Calculated properties

Ga4In [Fmmm] | r2SCAN meta-GGA | (ρλ)_max (worst transport axis) 7.64 ×10⁻¹⁶ Ω m²
La2LiCsS4 [Cmcm] | r2SCAN+rVV10 | average QTAIM atomic volume of Cs 36.5 Å³ | average QTAIM atomic volume of Li 3.5 Å³ | average QTAIM atomic volume of La 21.7 Å³ | average QTAIM atomic volume of S 34.7 Å³
K2Mn(PO4)2 [P-3] | r2SCAN+U | valence band edge splitting ΔEv between spin channels 0.03 eV | absolute difference between majority- and minority-spin CBM energies 0.82 eV
C13H14O2S2 [P-1] | HSE06 hybrid DFT | theoretical band gap Eg 3.32 eV
Ti2NiC [Cmcm] | r2SCAN meta-GGA | unscreened plasma frequency 4.17 eV | root-mean-square Fermi velocity 4.39 ×10⁵ m/s | ρ·λ 13.4 ×10⁻¹⁶ Ω m² | minimum unscreened plasma frequency 1.74 eV | largest principal plasma frequency 5.20 eV | figure of merit ρλ along the optimal transport axis 8.66 ×10⁻¹⁶ Ω m²
SnTa3C2 [P63/mmc] | r2SCAN meta-GGA | D(EF) 0.36 per eV per atom
IrRuY [Imma] | r2SCAN meta-GGA | magnetic polarization J 0.069 T | spin polarization ratio at the Fermi level -6 %
GaCuI3Cl [P1] | r2SCAN+rVV10 | Ga–Cl nearest-neighbor distance 2.24 angstrom | Cu–Cl nearest-neighbor distance 2.35 angstrom | Ga–I nearest-neighbor distance 2.56 angstrom
Ta4VRu5 [P4/mmm], 99Ru Mössbauer spectrum | r2SCAN meta-GGA | average isomer shift relative to Ru metal 0.04 mm/s
Zn5Ag4 [I4/mmm] | r2SCAN meta-GGA | real permittivity ε′ at 633 nm -19 | imaginary part of the dielectric function at 633 nm 13
FeNi2Te2 [P21/m] | HSE06 hybrid DFT | theoretical band gap Eg 0.00 eV
InIrSr [Pnma] | r2SCAN meta-GGA | Ir–In nearest-neighbor distance 2.77 angstrom | Sr–Ir nearest-neighbor distance 3.18 angstrom
In2ZrSc5 [Pbam] | r2SCAN meta-GGA | formation energy -0.34 eV atom⁻¹
TlCrPuO6 [P-31c] | r2SCAN meta-GGA | mean atomic volume 12.7 A^3/atom
Ca2ZnP2 [P63/mmc] | r2SCAN shifted to the HSE06 gap | theoretical absorption onset relative to the band gap 0.46 eV | lowest photon energy with direct absorption coefficient α_dir ≥ 10 μm⁻¹ 2.03 eV | direct optical absorption coefficient α at λ = 589 nm 13 per μm | limiting efficiency of a 0.5-micrometre-thick solar cell based on the direct absorption spectrum 25.0 %
CaInGa [C2/m] | r2SCAN meta-GGA | Ca 3d partial density of states at the Fermi level per eV per Ca atom 0.38 | In 5s partial density of states at the Fermi level per eV per In atom 0.081 | In 5p partial density of states at the Fermi level per eV per In atom 0.25 | Ga 4s partial density of states at the Fermi level per eV per Ga atom 0.072 | Ga 4p partial density of states at the Fermi level per eV per Ga atom 0.25